orthorhombic SiS2 (Ibam), start: r²SCAN | GW (G0W0 from r2SCAN) | calculated energy gap 5.22 eV
Nb-doped MoS<sub>2</sub> (10^20.7 cm⁻³) grown at 1100 °C with an anion share of 0.85 | VASP (PBEsol with hybrid band edges) | log₁₀ of the hole density in cm⁻³ 20.70 | acceptor level measured from the valence-band edge 0.177 eV | log₁₀ of the solubility C<sub>sol</sub> in cm⁻³ 20.52 | supersaturation of the dopant 0.126 eV
ThTeBr₂ (Cmc2₁) | HSE | calculated smallest valence-to-conduction band separation at the same k-point 2.22 eV
H|Ge2|CN with 14.5×10¹² holes per cm² | Our DFT code (LDA, rigid bands) | Stark shift ΔE<sub>g</sub> -28 meV
MgSn(BO3)2 (R-3) | HSE | calculated smallest valence-to-conduction band separation at the same k-point 5.93 eV
vacancy-ordered double perovskite K<sub>2</sub>PdCl<sub>6</sub>, (111)-oriented surface | r2SCAN+rVV10 | E<sub>surf</sub> 0.18 J m⁻²
tetragonal KLiPt<sub>3</sub>Ga<sub>4</sub> (P4/mmm), (001)-oriented surface, another cut of the same face | GGA-PBE | E<sub>surf</sub> 0.54 J m⁻²
tetragonal ZnIn<sub>2</sub>S<sub>4</sub> (I-4) | r2SCAN+rVV10 | magnetic moment 0.00 μ_B/atom
DyNi₂Sb₂(101) surface (P4/nmm) | r²SCAN (remark: on (101), nearest to Ni) | final-state energy for CH<sub>4</sub> dissociation onto adjacent sites (r2SCAN) -0.62 eV
hexagonal Ba<sub>5</sub>P<sub>3</sub>Cl (P6<sub>3</sub>/mcm) | r2SCAN+rVV10 | density ρ 4.69 g/cc | E<sub>compound</sub> − E<sub>competing</sub> phases 33 meV/atom | E<sub>coh</sub> per atom 4.14 eV per atom
orthorhombic Sc<sub>4</sub>Al<sub>8</sub>H (Amm2) | r²SCAN | magnetic moment 0.00 μ_B/atom
WS<sub>2</sub> doped to 10^20.4 cm⁻³ with tantalum, grown at 1100 °C in 10^−3.5 bar of hydrogen with the anion chemical potential a fraction 0.3 of the way from the anion-poor to the anion-rich limit, and subsequently annealed at 425 °C | VASP (PBEsol) (remark: hydrogen from H2 or its compound with the anion, whichever gives it the lower chemical potential; an upper limit) | log10 of the compensating charge concentration in cm⁻³ 12